Computed values

We ran HSE06 hybrid DFT on polar orthorhombic (Pca21) Hf0.5Zr0.5O2 with Bi on 12.5% of the cation sites and compensating vacancies on 3.12% of the O sites (stress-free, one quasi-random Hf14Zr14Bi4O62 cell) (remark: not checked against measurements) and found that its calculated energy band gap (counting any defect levels) is 3.79 eV.

We ran HSE06 hybrid DFT on polar Pca2₁ Hf0.5Zr0.5O2 containing Y on 6.25% of cation sites together with compensating O-site vacancies on 1.56% of O sites (zero stress, one Hf15Zr15Y2O63 special quasirandom structure (SQS)) (remark: not checked against measurements) and found that its calculated energy band gap (counting any defect levels) is 4.98 eV.

When layered hexagonal (held flat) GaN with B on 16.7% of the cation sites (clamped to the wurtzite phase's (0001) plane at -2% biaxial strain, one quasi-random Ga40B8N48 cell) is calculated with HSE06 on r²SCAN+rVV10 geometries (remark: this method missed its lab check), the calculated energy band gap (counting any defect levels) is 3.34 eV.

When tetragonal (P42/nmc) ZrO2 (clamped to the polar phase's (001) plane at -3% biaxial strain, in its own lowest orientation) is calculated with HSE06 on r²SCAN+rVV10 geometries (remark: not checked against measurements), the calculated energy band gap is 5.71 eV.

We ran HSE06 on r²SCAN+rVV10 geometries on AlN in the NaCl (B1) structure containing 8.33% lanthanum on the metal sites (zero stress, one Al44La4N48 special quasirandom structure (SQS)) (remark: this method missed its lab check) and found that its calculated energy band gap (counting any defect levels) is 3.43 eV.

When wz-GaN:Zn,Zr with 16.7% Zn and 16.7% Zr as percentages of all cation sites (zero stress, one Ga32Zn8Zr8N48 special quasirandom structure (SQS)) is calculated with HSE06 on r²SCAN+rVV10 geometries (remark: this method missed its lab check), the calculated energy band gap (counting any defect levels) is 2.59 eV.

We ran HSE06 on r²SCAN+rVV10 geometries on TiO2 (anatase, 8 f.u.) with Ga on 1 of the Ti sites and 1 H in interstitial positions (minimum-energy configuration among those examined, symmetry P1, at zero applied stress) (remark: not checked against measurements) and found that its calculated energy band gap is 3.66 eV.

When wurtzite-type AlN with lanthanum substituted on 16.7% of the cation sites (zero stress, one Al40La8N48 special quasirandom structure (SQS)) is calculated with r²SCAN+rVV10 (remark: the same calculation in HSE06 missed its lab check), the calculated energy band gap (counting any defect levels) is 2.82 eV.

We ran DFT (PBEsol) on Al:HfO2 in the antipolar Pbca phase, 6.25 cation% Al, with compensating V_O on 1.56% of O sites (εxx = εyy = -2% referred to the polar phase's (111) plane, this phase's own lowest-energy orientation, one SQS realization, Hf30Al2O63) (remark: not checked against measurements) and found that its calculated energy band gap (counting any defect levels) is 3.61 eV.

When wurtzite Al0.67Sc0.33N with La on 4.17% of the cation sites (stress-free, one quasi-random Al30Sc16La2N48 cell, lowest unconstrained path found for polarization reversal in 48 formula units) is calculated with HSE06 on r²SCAN+rVV10 geometries, the calculated energy band gap (at the transition state) is 3.83 eV.

We ran HSE06 on r²SCAN+rVV10 geometries on nitrogen-deficient layered hexagonal Al0.67Sc0.33N (no buckling allowed) with Mg at a cation fraction of 12.5% compensated by vacancies at 4.17% of the nitrogen positions (zero stress, one Al26Sc16Mg6N46 special quasirandom structure (SQS)) (remark: this method missed its lab check) and found that its calculated energy band gap (counting any defect levels) is 1.38 eV.

We ran HSE06 on r²SCAN+rVV10 geometries on Ge-alloyed polar Pca2₁ Hf0.5Zr0.5O2 with Ge on 6.25% of cation sites (Hf15Zr15Ge2O64 SQS (one configuration), (111) film strained biaxially by 0%, collective polarization reversal, o-t-o path) and found that its calculated energy band gap (at the transition state) is 5.74 eV.

We ran HSE06 on r²SCAN+rVV10 geometries on Ba-doped tetragonal (P42/nmc) ZrO2 with Ba on 3.12% of cation sites and compensating vacancies on 1.56% of O sites (εxx = εyy = -3% referred to the polar phase's (111) plane, this phase's own lowest-energy orientation, one SQS realization, Zr31BaO63) (remark: not checked against measurements; the tetragonal cell is distorted, and is tetragonal only on average) and found that its calculated energy band gap (counting any defect levels) is 5.56 eV.

When Fe-substituted m-phase ZrO2 (P21/c) with a Fe cation fraction of 12.5% and a compensating O-vacancy fraction of 3.12% (zero stress, one Zr28Fe4O62 special quasirandom structure (SQS)) is calculated with HSE06 hybrid DFT (remark: not checked against measurements), the calculated energy band gap (counting any defect levels) is 3.86 eV.

When polar orthorhombic HfO2 (space group Pca2_1) with compensating V_O on 3.12% of O sites and Al on 12.5% of cation sites, the dopants filling adjacent cation planes normal to the b axis in turn (relaxed lattice, Hf28Al4O62 simulation cell) is calculated with HSE06 hybrid DFT (remark: not checked against measurements), the calculated energy band gap (counting any defect levels) is 5.68 eV.

We ran r²SCAN+rVV10 on AlN in the NaCl (B1) structure containing 16.7% indium on the metal sites (zero stress, one Al40In8N48 special quasirandom structure (SQS)) (remark: the same calculation in HSE06 missed its lab check) and found that its calculated energy band gap (counting any defect levels) is 4.23 eV.